wurtzite AlN (P63mc), Be on Al's site next to Sc on Al's site, charge -1, atom: N with 1 Be at 1.78 Å, 2 Al at 1.84 Å and 1 Sc at 2.01 Å, 1.8 Å from the defect
functional: HSE06 ΔSCF on r²SCAN geometries
remark: such values missed their lab check
core-level N 1s binding-energy shift (relative to the perfect crystal): -1.36 eV

a-InGaZnO (In:Ga:Zn = 4:1:1), O atom (bonded to 3 In; to 4 In without the defect; 3.64 Å from the defect) at an O vacancy holding one H (charge -1; as H on metal; the missing O was bonded to 4 In; nearest metals In at 1.6 Å, In at 2.0 Å, In at 2.3 Å, In at 2.7 Å and In at 3.8 Å)
functional: r²SCAN
remark: such values missed their lab check; a learned potential made the glass; it may ionize in a larger cell; metals trap two of the electrons, and in HSE06 such forms are almost never as stable as charge +1; the sign means little, as η is near 1
quadrupole coupling C_Q of ¹⁷O: 3.82 MHz
field-gradient asymmetry η: 0.92

tetragonal rutile stannic oxide, Os dopant on a Sn site (Os_Sn), charge +3, spin 1/2, about D2h symmetry, nucleus: O with 1 Os at 1.85 Å and 2 Sn at 2.26 to 2.27 Å, 1.85 Å from the atom with the most spin, mean of 2 alike
functional: HSE06
isotropic ¹⁷O hyperfine coupling a: 1.41 MHz
axial ¹⁷O hyperfine coupling b (A∥ = a + 2b): 2.44 MHz
quadrupole coupling eQVzz/h of ¹⁷O: -2.52 MHz
field-gradient asymmetry η: 0.67
net spin on the atom (in its Voronoi cell): -0.019 electrons
net p spin on the atom (in its PAW sphere): -0.021 electrons

bcc niobium metal, Pd–vacancy pair moving on the Nb sublattice, path: the lowest for long-range travel
functional: RPBE
remark: an unconfirmed saddle
migration barrier: 1.04 eV

thermal ALD of WSi2 on Si-terminated tetragonal WSi2(112) from W((CH3)3CN)2(N(CH3)2)2, then SiH4, then H2, doses: 10 Pa for 2 s then 100 Pa for 10 s then 100 Pa for 10 s, with 5 s purges
functional: a mean-field microkinetic model on r²SCAN+rVV10//rev-vdW-DF2 (worse than guessing on published processes)
remark: this model missed its lab check; growth from the precursor alone may be false; the model has no sink for the precursor's carbon, so any that stays limits growth; saturation is unsure, as dense layers rebuild the surface; no growth of WSi2, with solid Si3N4 favoured; that may be false, as this functional puts deposition too far uphill; not yet steady
net Si growth per cycle (300 °C): 0.037 atoms/nm²
net W growth per cycle (300 °C): 0.018 atoms/nm²

extra Mn atom in OSG (SiCOH) with a methyl group on every Si, charge state +1, EF at midgap, averaged over the lowest-energy site of each cell
functional: DD-PBE0 on r²SCAN geometries
remark: not checked against measurements; the glass is a bond-switching model
solution energy (against a free Mn atom): -0.91 eV

the aqueous cleavage of the In-O bond of [In(OH)3-OSi(OH)3]⁻ (a cluster model of a silicate of In) by HCl, 3 further explicit waters, etchant at 1 mol/L, its parts already together, an alternative to the lowest path found, a path on which the metal first binds the new group
functional: PBE0-D3(BJ)/SMD//B3LYP-D4
remark: this method missed its lab check; the metal has fewer neighbors than in many solids, so may react far more easily than its film; the metal may hold too few waters; ωB97M-V's barriers on metals are below measured ones; forms with a further bridge, which can be much lower, were left out
Gibbs energy barrier at 25 °C (largest rise from the reactants or any minimum reached first): 26.8 kJ/mol

clean Ir(111), C atom (bonded to 3 H and B, and to Ir of the surface; one of 3 alike) of intact adsorbed BMe3, adsorbed at an areal density of 0.98/nm²
functional: RPBE ΔSCF on r²SCAN+rVV10 geometries
remark: not checked against measurements; at best metastable, as a reacted form is lower
core-level C 1s binding-energy shift (relative to C bonded to 3 H and B in gaseous BMe3, after adding the adsorbate-free surface's work function): -0.85 eV

a-InGaZnO (In:Ga:Zn = 1:2:1), H atom (neighbours Ga at 1.59 Å (which has 3 O), In at 1.95 Å (5 O); nearest O at 2.66 and 2.66 Å) at an O vacancy holding one H (charge -1; as H on metal; the missing O was bonded to 1 In and 2 Ga; nearest metals Ga at 1.9 Å, In at 2.0 Å, Ga at 2.5 Å, Zn at 2.7 Å and In at 3.1 Å)
functional: r²SCAN
remark: such values missed their lab check, which had only other elements; a learned potential made the glass; metals trap two of the electrons, and in HSE06 such forms are almost never as stable as charge +1; includes a lasting rearrangement of the glass
quadrupole coupling C_Q of ²H: 0.087 MHz
field-gradient asymmetry η: 0.18

zinc-blende BP (F-43m), Sb on B's site, neutral
functional: HSE06 (partly with r²SCAN force constants) + T-matrix
remark: not checked against measurements; rough, as its electronic state depends on the k-points
lowest resonant phonon-scattering frequency (sharp or broad, from the scattering phase shifts): 2.3 THz

amorphous In-Ga mixed oxide with a molar In-to-Ga ratio of 1:5, Ga atom (bonded to 4 O at 1.82 to 1.95 Å), defect-free quenched configuration #4
functional: r²SCAN with semicore states
remark: such values missed their lab check; a learned potential made the glass
quadrupole coupling C_Q of ⁷¹Ga: 29.0 MHz

Cl-covered α-cristobalite SiO2(101) (Cl coverage = 4.9 nm⁻²), O atom (in O3; bonded to O, and to Si of the surface) of reacted O3 (turned into ClO3 (with Cl from the slab, on Si)), adsorbed at an areal density of 0.61/nm²
functional: r²SCAN on r²SCAN+rVV10 geometries
remark: other products may be lower; less sure, as electrons probably drifted into a level that the hole pulls down
Bader charge of O (with the core hole, counting its charge): -0.54 e
adsorbate's gain of Bader electrons with the core hole (which overstates the charge transfer): 0.42

bare C54-TiSi2(001), C atom (bonded to 3 H and C; one of 4 alike) of intact adsorbed Si(OEt)4, coverage 0.64 per nm²
functional: PBEsol ΔSCF on r²SCAN+rVV10 geometries
remark: not checked against measurements; the thin slab distorts; the surface is metastable, as it has a lower form
core-level C 1s binding-energy shift (relative to C bonded to 3 H and C in gaseous Si(OEt)4, after adding the adsorbate-free surface's work function): -1.46 eV

corundum (aluminium oxide), F-Hf pair (F_O–Hf_Al), charge +1, spin 1/2, about C1 symmetry, nucleus: Al with 5 O at 1.77 to 2.03 Å, 2.8 Å from the atom with the most spin
functional: PBEsol on HSE06 geometries
remark: the isotropic part lacks core polarization
isotropic ²⁷Al hyperfine coupling a: 200 MHz
axial ²⁷Al hyperfine coupling b (A∥ = a + 2b): 15.0 MHz

H3PO4-mediated Si–O bond hydrolysis in Si(GeH3)3–OH (SiGe cluster model) in water, explicit solvation by 3 further H2O, 1 mol dm⁻³ etchant, direct mechanism involving no adduct, as an alternative to the lowest route found
functional: PBE0-D3(BJ)/SMD//B3LYP-D4
remark: this method missed its lab check
Gibbs energy barrier at 25 °C (largest rise from the reactants or any minimum reached first): 85.4 kJ/mol

p(2×1)-O/Mo(110) (0.5 ML, threefold hollow), O atom (bonded to C and Si, and to Mo of the surface; one of 2 alike) of intact adsorbed Si(OEt)4, adsorbed at an areal density of 0.89/nm²
functional: PBEsol ΔSCF on r²SCAN+rVV10 geometries
remark: its lab check passed, but had no case like this; at best metastable, as a reacted form is lower
core-level O 1s binding energy (from the Fermi level, calibrated to one measured line): 532.78 eV

4H-carborundum (P6_3mc), C-Ga pair (C_Si–Ga_Si), 4H polytype, charge -1, Cs symmetry, local vibrational mode: the highest of 4, mostly of atoms other than the defect's C, in a phonon gap
functional: HSE06 at r²SCAN's lattice
remark: its lab check passed, but had no case like this
harmonic wavenumber: 710 cm-1

NbP (niobium monophosphide) (I4_1md), substrate-free layer, 1.84 nm thick, parallel to the (100) plane, 11-atomic-layer-thick film
functional: PBEsol on rescaled r²SCAN geometries
remark: this method missed its lab check on elements' work functions
work function: 4.64 eV

Os2Al3 (I4/mmm), substrate-free layer, 0.88 nm thick, parallel to the (110) plane, 4-atomic-layer-thick film
functional: PBEsol on rescaled r²SCAN geometries
remark: this method missed its lab check on elements' work functions
work function: 4.87 eV

HfZrO4 (Pc), N on O's site, on the O site with 2 Hf + 2 Zr neighbours at a mean 2.19 Å, net spin 0 μB at charge +5 and 1 μB at charge +4, in a metastable form at charge +5
functional: DD-r²SCAN + one-dimensional multiphonon theory with HSE06 coupling
remark: it has rearranged away from the named sites; a lower electronic state was found; one charge is never the lowest (negative U); an unsure charge correction; a lower structure may be missing; the host also self-traps holes; the repulsion is overstated; such values missed their lab check badly, and real capture can be far faster
direct multiphonon capture cross-section at 300 K (hole capture at charge +4): 2.7e-22 cm²

initially bare monoclinic WO3(001), after replacing 2.8 O per nm² by 2 F each, 1.08 nm² cell
functional: HSE06//r²SCAN+rVV10
highest occupied level of the slab's upper half (relative to vacuum): -10.01 eV
lowest unoccupied level of the slab's upper half (relative to vacuum): -7.07 eV

clean Ni(111), surface Ni atom (bonded to 2 H and 9 Ni; 0.1 Å above the adsorbate-free surface's top heavy atom) beside the adsorbed product of the step H2 → H* + H* (H2 dissociates at a bond to H), adsorbed at an areal density of 1.20/nm²
functional: r²SCAN on r²SCAN+rVV10 geometries
remark: the product may have lower forms
Bader charge of Ni (ground state): 0.10 e
Bader charge of Ni (with the core hole, counting its charge): 0.26 e
local spin moment of Ni (ground state): 0.43 μB
local spin moment of Ni (with the core hole): -0.03 μB

amorphous In-Zn oxide (In:Zn = 1:2), In atom (with a share of the trapped electrons; neighbours O at 2.07, 2.12, 2.21 and 2.25 Å; nearest metal Zn at 2.87 Å; 2.32 Å from the defect) at an O vacancy holding one H (charge -1; as H on metal; the missing O was bonded to 3 In and 1 Zn; nearest metals In at 2.2 Å, In at 2.2 Å, Zn at 2.3 Å, In at 2.3 Å and In at 3.1 Å)
functional: r²SCAN
remark: such values missed their lab check, which had only other elements; a learned potential made the glass; it may ionize in a larger cell; metals trap two of the electrons, and in HSE06 such forms are almost never as stable as charge +1
quadrupole coupling C_Q of ¹¹⁵In: -204 MHz
field-gradient asymmetry η: 0.69

bimolecular gas-phase exchange MoO2I2 + SiCl4 → MoO2ClI + SiCl3I
functional: PBE0-D3(BJ)//ωB97X-D3(BJ)
remark: not checked against measurements
reaction enthalpy at 298 K: 19.4 kJ/mol

amorphous Si2N2O, reaction Si-N + HCl → Si-Cl + H-N of one molecule with one Si-N bond, at one 1.72 Å bond picked for a low transition state, with the attacked Si bonded to 1 O and 3 N, and the leaving N to 3 Si at angles of 87° and 122° to the bond
functional: PBE0-D3(BJ) on r²SCAN+rVV10 geometries
remark: not checked against measurements; a learned potential made the glass
energy of the molecule beside the bond before it reacts (relative to the free gas and the empty glass): 0.19 eV

gas-phase electron-impact process W(CO)5·py + e⁻ → W(CO)5⁺ + py + 2 e⁻, py: pyridine
functional: PBE0-D3(BJ)//ωB97X-D3(BJ)
remark: not checked against measurements
thermochemical threshold energy at 0 K: 10.01 eV

bixbyite indium sesquioxide (Ia-3), Ir dopant on an In site (Ir_In), charge +1, spin 1/2, on the In site with 6 O at a mean 2.18 Å, about Ci symmetry, nucleus: In with 6 O at 2.13 to 2.26 Å, 3.35 Å from the atom with the most spin, mean of 2 alike
functional: r²SCAN on HSE06 geometries
remark: the isotropic part lacks core polarization
isotropic ¹¹⁵In hyperfine coupling a: -27.1 MHz
axial ¹¹⁵In hyperfine coupling b (A∥ = a + 2b): 0.35 MHz

H interstitial in amorphous In-Ga-Zn-O (In:Ga:Zn = 5:1:3), EF at CBM, ½H2 as reference state, 168-atom structure no. 1
functional: HISS
remark: a learned potential made the glass; the activation energy is too high, to judge by measurements
lowest formation energy plus long-range migration barrier (charge +1): 0.18 eV

wurtzite gallium(III) nitride (P6_3mc), Mn-N pair (Mn_Ga–N_i), charge 0, spin 5/2, about C1 symmetry, nucleus: Ga with 4 N at 1.91 to 1.96 Å, 3.38 Å from the atom with the most spin
functional: HSE06
remark: a state with opposed spins is lower; not HSE06's ground state; the isotropic part lacks core polarization
principal ⁶⁹Ga hyperfine value (smallest in size): 30.4 MHz
principal ⁶⁹Ga hyperfine value (middle in size): 30.5 MHz
principal ⁶⁹Ga hyperfine value (largest in size): 44.4 MHz

aqueous reaction Si(NH2)2(OH)-NHSiH3 + F⁻ (Si–N cleavage, SiN_x cluster model), 1 extra explicit H2O, 1 M etchant, associative mechanism
functional: r²SCAN-D4/SMD//B3LYP-D4
remark: this method missed its lab check; the change with temperature is unreliable; with so few waters the barrier may be far off; ωB97M-V's Si-N barriers are far below those from measured etch rates
log10 of the Eyring rate per bond in s⁻¹ (80 °C, 1 mol/L of etchant): 6.0

(2×1)-reconstructed Si0.5Ge0.5(100) with each dimer atom capped by a single Cl, O atom (bonded to 2 Si of the surface; O-surface Si 1.62 to 1.64 Å) of reacted O3 (split into 2 × O (on Si) and O (on Ge and Si)), adsorbed at an areal density of 0.82/nm²
functional: r²SCAN on r²SCAN+rVV10 geometries
remark: one random arrangement of the alloy; other products may be lower
Bader charge of O (ground state): -1.65 e
Bader charge of O (with the core hole, counting its charge): -0.97 e
adsorbate's gain of Bader electrons with the core hole (which overstates the charge transfer): 0.33

B4 zinc(II) oxide, Ag-In pair (Ag_Zn–In_Zn), charge +1, spin 1/2, about C1 symmetry, nucleus: Ag with 4 O at 2.06 to 2.38 Å, part of the defect and with the most spin
functional: r²SCAN on HSE06 geometries
remark: transition-metal guests' couplings missed their lab check; the orbital term is left out, and may be large
isotropic ¹⁰⁷Ag hyperfine coupling a: 28.4 MHz
axial ¹⁰⁷Ag hyperfine coupling b (A∥ = a + 2b): 20.9 MHz